DFT results

Compound  Symmetry  Theory  Field gradient Vzz (Ag) [×10²¹ V/m²]  Field gradient's asymmetry (Ag)  Field gradient Vzz (In) [×10²¹ V/m²]  Field gradient's asymmetry (In)  Quadrupole coupling size (In) [MHz]  Highest NQR line (In) [MHz]
tetragonal Y<sub>6</sub>AgIn  I4/mmm  r2SCAN meta-GGA  -5.32  0.00  -0.45  0.00  8.38  1.40